Computed values

DFT-PBEsol predicts that S substituting for Si at the metastable form of the coincidence interface of Si-terminated NiSi2(111) with N-terminated TiN(111) (one solute atom per 0.88 nm², matched at 7:12 surface cells, rotated by 10.9°, TiN strained by -2.8% and -2.8%) (remark: not checked against measurements; an idealized interface, with no sites tried inside the TiN; the clean interface may be only metastable) has a segregation energy from a substitutional site in bulk NiSi2 (negative if bound) (most stable site) of -1.09 eV. DFT-PBEsol predicts that C substituting for Si at the Σ3 (111)[1-10] symmetric tilt grain boundary in fluorite NiSi2 (one solute atom per 0.88 nm²) (remark: not checked against measurements) has a segregation energy from a substitutional site in bulk NiSi2 (negative if bound) (most stable site) of -0.35 eV. RPBE predicts that S substituting for Ni at the metastable form of the coincidence interface of Si-terminated NiSi2(111) with O-terminated α-quartz SiO2(0001) (one solute atom per 0.88 nm², matched at 7:4 surface cells, rotated by 19.1°, SiO2 strained by 2.4% and 2.4%) (remark: not checked against measurements; an idealized interface, with no sites tried inside the SiO2; the partner has distorted; the clean interface may be only metastable; the solute relaxes over 1 Å off that site) has a segregation energy from a substitutional site in bulk NiSi2 (negative if bound) (most stable site) of -3.33 eV. DFT (r2SCAN) predicts that S substituting for Si at the coincidence interface of Si-terminated NiSi2(111) with Si-terminated 3C-SiC(111) (one solute atom per 1.13 nm², matched at 9:13 surface cells, rotated by 13.9°, SiC strained by 2.9% and 2.9%) (remark: not checked against measurements; an idealized interface, with no sites tried inside the SiC) has a segregation energy from a substitutional site in bulk NiSi2 (negative if bound) (most stable site) of -1.33 eV.